Calculated properties

Task: estimate the DFT-PBEsol result for cubic Te3Se [No. 229].
Answer: average volume per atom 29 Å^3/atom

Q: What does DFT-r2SCAN give for neutral interstitial lithium (Li_i) in zinc-blende carborundum (Si-rich environment, 32 atoms per supercell) (remark: doubtful)?
A: The formation energy is 2.3 eV.

Task: estimate the HSE06@PBE result for rhombohedral InGaMgO4 [No. 160].
Answer: calculated maximum gap around the Fermi energy 3.617 eV and calculated occupied-unoccupied gap 3.617 eV

Task: estimate the DFT-PBE result for the (010) facet of monoclinic Cd3ZnSe2Te2 [No. 8] (11.1 Å slab).
Answer: mean nearest-neighbour distance 2.616 angstrom, z_max − z_min of the slab's atomic positions 9.684 angstrom and minimum distance between any two atoms 2.427 angstrom

Q: What does DFT-PBEsol give for the (010) facet of orthorhombic WNbO4 [No. 65] (3.5 Å slab)?
A: The mean density of states in a window of roughly ±0.2 eV centred on E_F is 0.533 states/eV per atom.

Task: estimate the DFT-PBE result for the (11-20) surface of Si2CGe [R3m] (3.6 Å film).
Answer: electron affinity (EA) 4.1 eV

Q: What does DFT-PBEsol give for the (100) facet of monoclinic tetratantalum hafnium pentacarbide [No. 12] (4.6 Å slab)?
A: The mean density of states in a window of roughly ±0.2 eV centred on E_F is 0.571 states/eV per atom.

Task: estimate the DFT-r2SCAN result for gallium at the cobalt position (GaCo) (6-fold site) in cobalt pentlandite (Co9S8) (substitution level 1/18).
Answer: mean density of states in a window of roughly ±0.4 eV centred on E_F 0.542 states/eV per atom

Task: estimate the DFT-PBE result for the (110) facet of anatase-type zirconium oxide [No. 141] (5.7 Å slab).
Answer: IP 6.8 eV

Q: What does DFT-PBE give for trigonal Ga3AlAs3Sb [No. 156] (remark: doubtful)?
A: The VRH shear modulus G is 27.49 GPa, the Young's modulus (Voigt–Reuss–Hill average) is 71.20 GPa, the C11 is 91.89 GPa, the C12 is 50.16 GPa, the C13 is 28.43 GPa and the C33 is 123.8 GPa.

Task: estimate the DFT-PBE result for the (010) facet of orthorhombic YIrC2 [No. 38] (11.6 Å slab).
Answer: calculated band gap 0.0 eV

Q: What does DFT-HSE06 give for the (11-20) facet of rhombohedral ZnHgSeTe [No. 160] (4.3 Å slab)?
A: The IP is 6.0 eV.

Q: What does DFT-r2SCAN give for the (11-20) facet of trigonal Sn3Ge [No. 156] (H-capped slab of thickness 9.1 Å)?
A: The surface energy γ relative to the bulk crystal and gas-phase H2 is 0.410 J/m^2.

Task: estimate the DFT-PBEsol result for rhombohedral Zr3N2 [No. 167].
Answer: lattice parameter a 5.597 angstrom, lattice parameter c 15.59 angstrom, D_calc 7.108 g/cc, mean nearest-neighbour distance 2.247 angstrom and minimum distance between any two atoms 2.247 angstrom

Task: estimate the AM05 result for the (010) facet of orthorhombic titanium monosilicide [No. 65] (18.8 Å slab).
Answer: mean density of states in a window of roughly ±0.2 eV centred on E_F 0.668 states/eV per atom

Task: estimate the DFT-PBE result for orthorhombic Ti2TaNiPd2Ge3 [No. 38].
Answer: formation energy from the elements -0.5 eV atom⁻¹